According to BLYP, neutral Zr on the Ti site in ordered Zr₀.₅Ti₀.₅N in R3̄m, No. 166 (28-atom simulation cell) has an average DOS within approximately ±0.4 eV of the Fermi level of 0.400 states/eV per atom.
At the DFT (PBEsol) level, ZrTiV2Co4Si4 in Pm shows an average DOS within approximately ±0.4 eV of the Fermi level of 0.815 states/eV per atom.